First-principles data

- monoclinic Ga2O3, V_Ga–S_O center, Ga site with 4 O neighbours at a mean 1.84 Å and O site with 3 Ga neighbours at a mean 1.87 Å, magnetic moment 1 μ_B at q = 0 and 0 μ_B at q = -1: HISS (remark: the same atoms are lower as another defect; such barriers missed their lab check, and real ones can be far lower) electron capture barrier Eb (classical, CCD, initial charge state q = 0) 0.03 eV, Marcus barrier height for electron trapping at the defect with charge 0 0.04 eV
- α-Al2O3, Pt_i, overall spin moment 1 μB when the defect charge is -1, 0 μB when it is -2, metastable arrangement when it is -2: r2SCAN (remark: one charge is never the lowest (negative U); such barriers missed their lab check, and real ones can be far lower) electron capture barrier Eb (classical, CCD, initial charge state q = -1) 0.06 eV, Marcus barrier height for electron trapping at the defect with charge -1 0.05 eV, nonradiative hole capture barrier in the Marcus approximation, charge state -2 before capture 2.34 eV
- bixbyite In2O3 (space group No. 206), Se_O, overall spin moment 1 μB when the defect charge is +3, 0 μB when it is +2, metastable arrangement when it is +3: DD-r2SCAN (remark: it has rearranged away from the named sites; one charge is never the lowest (negative U); from an extrapolated curve; such barriers missed their lab check, and real ones can be far lower) electron capture barrier Eb (classical, CCD, initial charge state q = +3) 0.87 eV
- cubic ZnS, Ag_Zn, net spin moment: 2 μB for charge +1, 1 μB for charge 0: HISS (remark: such barriers missed their lab check, and real ones can be far lower) classical hole-capture energy barrier from the crossing of the configuration-coordinate curves, initial charge 0 0.02 eV
- 4H-SiC (space group P63mc), Mg on Si's site next to interstitial F, on the quasi-cubic site of Si, net spin 1 μB at charge 0 and 0 μB at charge -1: HISS (remark: such barriers missed their lab check, and real ones can be far lower) electron capture barrier Eb (classical, CCD, initial charge state q = 0) 2.37 eV, Marcus barrier height for electron trapping at the defect with charge 0 1.14 eV, nonradiative hole capture barrier in the Marcus approximation, charge state -1 before capture 0.26 eV
- monoclinic HfO2 (space group No. 14), H_i–Mg_Hf center, net spin moment: 1 μB for charge 0, 0 μB for charge -1: r2SCAN (remark: one charge is never the lowest (negative U); such barriers missed their lab check, and real ones can be far lower) electron capture barrier Eb (classical, CCD, initial charge state q = 0) 1.41 eV
- monoclinic ZrO2, Tc_Zr, net spin moment: 1 μB for charge +2, 2 μB for charge +1: HISS (remark: the host also self-traps holes; such barriers missed their lab check, and real ones can be far lower) classical hole-capture energy barrier from the crossing of the configuration-coordinate curves, initial charge +1 0.02 eV, nonradiative hole capture barrier in the Marcus approximation, charge state +1 before capture 0.01 eV
- ordered Hf0.5Zr0.5O2 (space group No. 7), H_i–C_O center, O site, 1 Hf + 2 Zr neighbours at a mean 2.11 Å, net moment 0 μB at charge +1 and 1 μB at charge 0: r2SCAN (remark: a lower electronic state was found; one charge is never the lowest (negative U); the carrier changes its orbital on the way; one vibration describes it poorly; the host also self-traps holes; such barriers missed their lab check, and real ones can be far lower) classical hole-capture energy barrier from the crossing of the configuration-coordinate curves, initial charge 0 0.01 eV
- diamond cubic Si, Fe_i–B_Si center, net spin moment: 4 μB for charge +1, 3 μB for charge 0: DD-r2SCAN (remark: the carrier changes its orbital on the way; such barriers missed their lab check, and real ones can be far lower) classical hole-capture energy barrier from the crossing of the configuration-coordinate curves, initial charge 0 0.01 eV, nonradiative hole capture barrier in the Marcus approximation, charge state 0 before capture 0.01 eV
- rutile TiO2, Cu_Ti, net spin moment: 2 μB for charge -1, 1 μB for charge -2: DD-r2SCAN (remark: depends on the cell's size; such barriers missed their lab check, and real ones can be far lower) electron capture barrier Eb (classical, CCD, initial charge state q = -1) 1.11 eV, Marcus barrier height for electron trapping at the defect with charge -1 0.71 eV
- beta-Si3N4 (space group P63/m), Al on Si's site next to O on N's site, on the N site with 3 Si neighbours at a mean 1.73 Å, net spin 0 μB at charge 0 and 1 μB at charge -1: HISS (remark: one charge is never the lowest (negative U); one vibration describes it poorly; from an extrapolated curve; such barriers missed their lab check, and real ones can be far lower) electron capture barrier Eb (classical, CCD, initial charge state q = 0) 0.77 eV, Marcus barrier height for electron trapping at the defect with charge 0 0.43 eV, nonradiative hole capture barrier in the Marcus approximation, charge state -1 before capture 0.70 eV
- α-GaN, V_Ga–Cd_Ga center, net spin moment: 2 μB for charge +2, 1 μB for charge +1: DD-r2SCAN (remark: the same atoms are lower as another defect; from an extrapolated curve; such barriers missed their lab check, and real ones can be far lower) electron capture barrier Eb (classical, CCD, initial charge state q = +2) 2.17 eV, classical hole-capture energy barrier from the crossing of the configuration-coordinate curves, initial charge +1 0.00 eV
- wurtzite AlN, Cr_Al, net spin moment: 3 μB for charge 0, 4 μB for charge -1: HSE06 (remark: such barriers missed their lab check, and real ones can be far lower) electron capture barrier Eb (classical, CCD, initial charge state q = 0) 0.48 eV, Marcus barrier height for electron trapping at the defect with charge 0 0.44 eV, nonradiative hole capture barrier in the Marcus approximation, charge state -1 before capture 2.39 eV
- C (space group No. 227), V_C–B_C center, net spin moment: 1 μB for charge -2, 0 μB for charge -3: HSE06 (remark: the pair isn't bound at some charges; an unsure charge correction; such barriers missed their lab check, and real ones can be far lower) electron capture barrier Eb (classical, CCD, initial charge state q = -2) 0.00 eV, Marcus barrier height for electron trapping at the defect with charge -2 0.00 eV